Tl2Te5 (space group C2/m)
functional: GGA-PBEsol
formation energy per atom: -0.09 eV/atom

orthorhombic ordered Ga0.5Al0.5Sb (space group Pmm2)
functional: r2SCANh
remark: doubtful: it includes the strain energy of another functional's geometry
relative energy taking the P-4m2 atomic ordering with 22% unlike-species pairs as zero: 1.283 meV per atom